Simulation summary

r2SCAN+rVV10 run on Si22C22O33H66 model of organosilicate glass (SiCOH) with a methyl-to-silicon ratio of 1, reaction Si-O + CH3OH → Si-OCH3 + H-O of one molecule with one Si-O bond, one 1.62 Å bond taken as typical, glass before the molecule comes: attacked Si with 3 O and 1 C neighbours, leaving O with 2 Si at an angle of 132° to the bond (remark: the glass is a bond-switching model) finished: Bader charge of the attacked Si = 3.15 e, Bader charge of the leaving O = -1.64 e